{"formula": "TlBiCl6", "sg": "P312", "xc": "SevenNet-0+D3(BJ) (machine-learned potential)", "G_H [GPa]": 4.94, "Young's modulus (Voigt–Reuss–Hill average) [GPa]": 13.00, "elastic constant C11 [GPa]": 24.99, "elastic constant C12 [GPa]": 12.41, "elastic constant C13 [GPa]": 4.04, "elastic constant C33 [GPa]": 18.66}
{"formula": "Ag2SbTe", "sg": "P-6m2", "xc": "MACE-MPA-0 (machine-learned potential)", "G_H [GPa]": 12.68, "Young's modulus (Voigt–Reuss–Hill average) [GPa]": 35.43, "elastic constant C11 [GPa]": 71.42, "elastic constant C12 [GPa]": 53.86, "elastic constant C13 [GPa]": 46.71, "elastic constant C33 [GPa]": 78.69}
{"formula": "SrTaIr2Al", "sg": "No. 119", "xc": "PET-MAD-S 1.6 (machine-learned potential)", "G_H [GPa]": 52.49, "Young's modulus (Voigt–Reuss–Hill average) [GPa]": 138.0, "elastic constant C11 [GPa]": 179.1, "elastic constant C12 [GPa]": 96.72, "elastic constant C13 [GPa]": 90.61, "elastic constant C33 [GPa]": 200.3}
{"formula": "MnAu2Ga", "sg": "No. 225", "xc": "PET-OMat-S (machine-learned potential)", "G_H [GPa]": 13.61, "Young's modulus (Voigt–Reuss–Hill average) [GPa]": 39.14, "elastic constant C11 [GPa]": 107.8, "elastic constant C12 [GPa]": 104.3, "elastic constant C44 [GPa]": 37.35, "polycrystalline Poisson's ratio ν (Hill average)": 0.438}
{"formula": "LaGaOSe2", "sg": "No. 57", "xc": "HSE06", "G_H [GPa]": 37.76, "Young's modulus (Voigt–Reuss–Hill average) [GPa]": 96.77, "highest zone-center phonon frequency of the computed cell [1/cm]": 677.2, "polycrystalline Poisson's ratio ν (Hill average)": 0.281, "longitudinal acoustic velocity (polycrystalline average) [km/s]": 4.452, "transverse sound velocity v_t of the polycrystalline aggregate [km/s]": 2.455}
{"formula": "ZnGa2HfN4", "sg": "No. 121", "xc": "PET-OMat-S (machine-learned potential)", "G_H [GPa]": 65.85, "Young's modulus (Voigt–Reuss–Hill average) [GPa]": 172.6, "elastic constant C11 [GPa]": 201.9, "elastic constant C12 [GPa]": 120.5, "elastic constant C13 [GPa]": 124.1, "elastic constant C33 [GPa]": 231.2}
{"formula": "Pt2Pd2Mg", "sg": "No. 71", "xc": "PET-OMat-S (machine-learned potential)", "G_H [GPa]": 57.91, "Young's modulus (Voigt–Reuss–Hill average) [GPa]": 155.6, "polycrystalline Poisson's ratio ν (Hill average)": 0.343, "longitudinal acoustic velocity (polycrystalline average) [km/s]": 4.262, "transverse sound velocity v_t of the polycrystalline aggregate [km/s]": 2.082, "Debye temperature (elastic) [K]": 278.7}
{"formula": "In5AlSb5As", "sg": "P3m1", "xc": "PBEsol", "G_H [GPa]": 21.92, "Young's modulus (Voigt–Reuss–Hill average) [GPa]": 56.71, "elastic constant C11 [GPa]": 78.97, "elastic constant C12 [GPa]": 31.89, "elastic constant C13 [GPa]": 26.52, "elastic constant C33 [GPa]": 84.89}
{"formula": "Hg4SSeTe2", "sg": "No. 121", "xc": "PET-MAD-S 1.6 (machine-learned potential)", "G_H [GPa]": 12.86, "Young's modulus (Voigt–Reuss–Hill average) [GPa]": 35.14, "elastic constant C11 [GPa]": 52.97, "elastic constant C12 [GPa]": 39.46, "elastic constant C13 [GPa]": 39.29, "elastic constant C33 [GPa]": 52.36}
{"formula": "LaAuZn2Ga", "sg": "No. 44", "xc": "PET-OMat-S (machine-learned potential)", "G_H [GPa]": 23.54, "Young's modulus (Voigt–Reuss–Hill average) [GPa]": 64.00, "polycrystalline Poisson's ratio ν (Hill average)": 0.359, "longitudinal acoustic velocity (polycrystalline average) [km/s]": 3.521, "transverse sound velocity v_t of the polycrystalline aggregate [km/s]": 1.650, "Debye temperature (elastic) [K]": 201.8}
{"formula": "AgMgInSe3", "sg": "No. 8", "xc": "PET-OMat-S (machine-learned potential)", "G_H [GPa]": 13.41, "Young's modulus (Voigt–Reuss–Hill average) [GPa]": 36.45, "polycrystalline Poisson's ratio ν (Hill average)": 0.359, "longitudinal acoustic velocity (polycrystalline average) [km/s]": 3.593, "transverse sound velocity v_t of the polycrystalline aggregate [km/s]": 1.684, "Debye temperature (elastic) [K]": 185.2}
{"formula": "In3TeSeS", "sg": "P3m1", "xc": "SevenNet-l3i5 (machine-learned potential)", "remark": "doubtful: it relaxed to a cell whose proportions differ from the given one's by over 8%", "G_H [GPa]": 14.46, "Young's modulus (Voigt–Reuss–Hill average) [GPa]": 37.39, "elastic constant C11 [GPa]": 57.07, "elastic constant C12 [GPa]": 23.01, "elastic constant C13 [GPa]": 21.85, "elastic constant C33 [GPa]": 33.46}
{"formula": "CsRbS", "sg": "No. 194", "xc": "PBEsol", "G_H [GPa]": 10.51, "Young's modulus (Voigt–Reuss–Hill average) [GPa]": 26.51, "elastic constant C11 [GPa]": 40.47, "elastic constant C12 [GPa]": 23.21, "elastic constant C13 [GPa]": 9.81}
{"formula": "Cd2AlNO2", "sg": "No. 36", "xc": "SevenNet-l3i5 (machine-learned potential)", "G_H [GPa]": 39.71, "Young's modulus (Voigt–Reuss–Hill average) [GPa]": 107.2, "polycrystalline Poisson's ratio ν (Hill average)": 0.349, "longitudinal acoustic velocity (polycrystalline average) [km/s]": 5.468, "transverse sound velocity v_t of the polycrystalline aggregate [km/s]": 2.630, "Debye temperature (elastic) [K]": 362.2}
{"formula": "TiRuPdGa", "sg": "No. 119", "xc": "PET-OMat-S (machine-learned potential)", "G_H [GPa]": 69.79, "Young's modulus (Voigt–Reuss–Hill average) [GPa]": 185.7, "elastic constant C11 [GPa]": 247.2, "elastic constant C12 [GPa]": 139.8, "elastic constant C13 [GPa]": 159.7, "elastic constant C33 [GPa]": 228.4}
{"formula": "MgCd3S4", "sg": "No. 215", "xc": "r2SCAN", "G_H [GPa]": 18.10, "Young's modulus (Voigt–Reuss–Hill average) [GPa]": 49.41, "elastic constant C11 [GPa]": 74.01, "elastic constant C12 [GPa]": 54.42, "elastic constant C44 [GPa]": 27.28}